We ran r2SCAN on vacancy-mediated Ta diffusion in iridium monosilicide (Pnma) (on Ir's site, paired with a vacancy of Ir, axes b < a < c) and found that its q_Bader(Ta) at the transition state is 1.46 e, its μ(Ta) at the transition state is 0 Bohr magnetons, its transition-state relaxation volume is 9.0 Å³, its shortest Ta-Si interatomic distance at the saddle point is 2.57 angstrom and its shortest Ta-Ir interatomic distance at the saddle point is 2.58 angstrom.

We ran r2SCAN on a Co interstitial defect (Co_{i}) in hafnium(IV) silicate (I41/amd) and found that its Bader charge on Co for defect charge state q = +3 is 1.41 e, its Bader charge on Co for defect charge state q = +1 is 0.81 e, its Bader charge on Co for defect charge state q = 0 is 0.28 e, its Bader charge on Co for defect charge state q = -1 is -0.32 e and its Bader charge on Co for defect charge state q = -3 is -0.63 e.

When an O atom (bonded to 1 Ga and 3 Zn; 3.14 Å from the defect) at an O vacancy with one H 2.2 Å away (charge -1; as H on metal; the missing O was bonded to 1 Ga and 3 Zn; the metals nearest to the vacant site are Zn at 1.5 Å, Zn at 1.9 Å, Zn at 2.1 Å, Ga at 2.3 Å and Ga at 3.4 Å) in amorphous Ga-Zn oxide (Ga:Zn = 1:1) is calculated with LAK on r²SCAN geometries (remark: such values missed their lab check; a learned potential made the glass; the structure isn't a minimum in HSE06; metals trap two of the electrons; the sign means little, as η is near 1), the ¹⁷O quadrupole coupling C_Q (eQV_zz/h) is 2.55 MHz.

We ran G0W0@ωB97X-D3(BJ)//ωB97X-D3(BJ) on gaseous Al(CH2tBu)Cl2 (name: dichloro(neopentyl)aluminium) and found that its binding energy of occupied level 1, counted from the highest, with levels of like energy grouped is 10.4 eV.

We ran r2SCAN on Nb replacing Al (Nb_{Al}) in corundum (aluminium oxide) (net spin 0 μB at charge +2 and 1 μB at charge +1) and found that its ΔQ in the one-dimensional configuration coordinate diagram (+2/+1) is 1.16 amu^½ Å and its ΔR_max between charge states +2 and +1 is 0.10 angstrom.

When the reaction MoO2* → MoO* + O* on Si-terminated Mo5Si3(110) is calculated with optB88-vdW//rev-vdW-DF2 (remark: this method puts whole depositions too far uphill), the reaction energy with each species adsorbed separately is -0.22 eV.

When the antipolar Pbca phase of Hf0.75Zr0.25O2 with uncompensated oxygen vacancies at 6.25% of the oxygen sites (stress-free, one quasi-random Hf24Zr8O60 cell) is calculated with HSE06 on r²SCAN+rVV10 geometries (remark: not checked against measurements), the calculated band gap (counting any defect levels) is 1.67 eV.

When an O atom (bonded to 2 In and 1 Zn; to 2 In and 2 Zn without the defect; 2.81 Å from the defect) at interstitial H (charge -1; as a hydroxyl; nearest metals In at 2.4 Å, In at 2.7 Å, In at 2.8 Å, In at 2.8 Å and Zn at 3.2 Å) in amorphous In-Zn mixed oxide with a molar In-to-Zn ratio of 5:1 is calculated with HSE06 on r²SCAN geometries (remark: such values missed their lab check; a learned potential made the glass; it may ionize in a larger cell; metals trap two of the electrons, and in HSE06 such forms are almost never as stable as charge +1; includes a lasting rearrangement of the glass), the ¹⁷O quadrupole coupling C_Q (eQV_zz/h) is 3.55 MHz.

When Al at one N site 4.3 Å deep in the TiN(100) slab is calculated with rev-vdW-DF2 (remark: run without spin, though it may be magnetic), the Al z-coordinate relative to the top atoms of the clean slab (positive towards vacuum) is -4.20 angstrom, the distance of Al from the ideal lattice position is 0.10 angstrom, the shortest Al–Ti distance is 2.29 angstrom, the net charge on aluminum (Bader partitioning) is -0.03 e and the maximum host-atom displacement is 0.32 angstrom.

When the dissociation of adsorbed CH2CCHCCH2 into adsorbed CH2CCHCCH and H on Ni/Si-terminated NiSi(010) (b < a < c setting) is calculated with r²SCAN+rVV10//rev-vdW-DF2 (remark: not checked against measurements), the reaction energy with each species adsorbed separately is 0.04 eV.

We ran LDA on monoclinic (P21/c) Hf0.5Zr0.5O2 with Sc on 3.12% of the cation sites and F on 1.56% of the anion sites (stress-free, one quasi-random Zr16Hf15ScO63F cell) and found that its direction-averaged clamped-strain static permittivity is 18.3, its lowest principal static dielectric constant at constant strain is 15.0, its intermediate principal component of the static permittivity tensor (clamped) is 19.0 and its largest principal static relative permittivity ε^S is 20.8.

We ran HISS on As on Si's site next to Pt on Si's site in diamond cubic Si (Fd-3m) (net spin 0 μB at charge +1 and 1 μB at charge 0) (remark: from an extrapolated curve; such barriers missed their lab check, and real ones can be far lower) and found that its classical activation energy for electron capture at charge +1, from the CC diagram is 0.59 eV and its classical activation energy for hole capture at charge 0, from the CC diagram is 0.58 eV.